{"compound": "Ni2WSe4", "space_group": "I-42m", "method": "r2SCAN+rVV10", "mean Bader charge (Ni) [e]": 0.34, "mean Bader charge (W) [e]": 1.27, "mean Bader charge (Se) [e]": -0.49}
{"compound": "KTcBrCl6", "space_group": "C2", "method": "r2SCAN+rVV10", "nearest neighbours (Tc–Cl) [Å]": 2.30, "nearest neighbours (Br–Cl) [Å]": 2.39, "nearest neighbours (K–Cl) [Å]": 2.99}
{"compound": "Ba3Hf2TiO9", "space_group": "P-3m1", "method": "r2SCAN", "gap slope with pressure [meV/GPa]": 20.3, "calculated gap slope with log volume [eV]": -3.52, "calculated least direct gap slope with log volume [eV]": -2.31, "hydrostatic bulk modulus [GPa]": 174}
{"compound": "Cs3TlCl6", "space_group": "P21/c", "method": "r2SCAN with spin–orbit coupling", "r2SCAN gap with the coupling [eV]": 3.10}
{"compound": "La3Ni7Al2", "space_group": "R-3m", "method": "r2SCAN", "absorption of a small sphere in water (400 to 700 nm) [μm²/μm³]": 15, "absorption of a small sphere in water (700 to 1350 nm) [μm²/μm³]": 4.1}
{"compound": "Y2MnSnO6", "space_group": "R3", "method": "r2SCAN+U", "elastic constant (C11) [GPa]": 260, "elastic constant (C12) [GPa]": 139, "elastic constant (C13) [GPa]": 86.9, "elastic constant (C33) [GPa]": 160, "elastic constant (C44) [GPa]": 57.3, "elastic constant (C14) [GPa]": 7.3}
{"compound": "Sc2Mg3Pt4", "space_group": "C2/m", "method": "r2SCAN", "elastic constant (C11) [GPa]": 199, "elastic constant (C12) [GPa]": 108, "elastic constant (C13) [GPa]": 75.1, "elastic constant (C22) [GPa]": 182, "elastic constant (C23) [GPa]": 77.1, "elastic constant (C33) [GPa]": 194}
{"compound": "TlSe-type In0.5Ga0.5Se", "space_group": "I4/mcm", "method": "r2SCAN+rVV10", "interband ε2 (3 eV)": 9.1, "interband ε2 (5 eV)": 13}
{"compound": "Ba2HgF8", "space_group": "Immm", "method": "r2SCAN", "states at the Fermi level per eV per atom of its element (Ba 5d)": 0.013, "states at the Fermi level per eV per atom of its element (Hg 5d)": 1.29, "states at the Fermi level per eV per atom of its element (F 2p)": 0.60}
{"compound": "AgZn2GaSe4", "space_group": "I-42m", "method": "HSE06", "calculated band gap [eV]": 1.84}
{"compound": "DyAlGe", "space_group": "Cmcm", "method": "r2SCAN", "interband ε2 (3 eV)": 18, "interband ε2 (5 eV)": 10}
{"compound": "Ti4ZnGa5", "space_group": "P4/m", "method": "r2SCAN", "calculated band gap [eV]": 0.00}